r²SCAN+SOC predicts that hole-type charge carriers in monoclinic SrP2 (No. 14) (remark: The undoped crystal's own electrons and holes change the coefficient by 10 μV/K or more up to 10¹⁸ per cm³ at 900 K, and the second set's often at heavier doping and lower temperature too. Those values hang on the gap, and on giving electrons and holes the same relaxation time. r2SCAN usually makes a gap too narrow. HSE06 gives these bands a gap of 1.44 eV) has a Seebeck coefficient at 600 K (doping 1e+18 per cm³) of 619 μV/K, a Seebeck coefficient at 600 K (doping 1e+19 per cm³) of 422 μV/K, a Seebeck coefficient at 600 K (doping 1e+20 per cm³) of 230 μV/K and a Seebeck coefficient at 600 K (doping 1e+21 per cm³) of 89 μV/K.